First-principles data

At the r²SCAN level, CsCuHfS3 (Cmcm, #63) shows an average Bader charge of Cs of 0.82 e, an average Bader charge of Cu of 0.46 e, an average Bader charge of Hf of 2.24 e and an average Bader charge of S of -1.17 e. According to r²SCAN, Li2AcReN4 (Pmn21) has an average Bader charge of Li of 0.88 e, an average Bader charge of Ac of 2.15 e, an average Bader charge of Re of 2.27 e and an average Bader charge of N of -1.54 e. According to r²SCAN, ordered NiSe0.75S0.25 (Pmn2_1, #31) has an average Bader charge of Ni of 0.40 e, an average Bader charge of Se of -0.35 e and an average Bader charge of S of -0.56 e. According to r2SCAN+rVV10, PtTi2Te6 (P-31m) has an average Bader charge of Pt of -0.37 e, an average Bader charge of Ti of 1.50 e and an average Bader charge of Te of -0.44 e. At the r²SCAN level, V2Mo (Fmmm, #69) shows an average Bader charge of V of 0.26 e and an average Bader charge of Mo of -0.51 e. At the r²SCAN level, LaYZn2Ga2 (P-3m1, #164) shows an average Bader charge of La of 1.40 e, an average Bader charge of Y of 1.62 e, an average Bader charge of Zn of -0.53 e and an average Bader charge of Ga of -0.98 e. According to r²SCAN, LiP7 (I4_1/acd, #142) has an average Bader charge of Li of 0.90 e and an average Bader charge of P of -0.13 e. According to r²SCAN, La3Al3Sn2 (Cmcm) has an average Bader charge of La of 1.33 e and an average Bader charge of Sn of -1.91 e.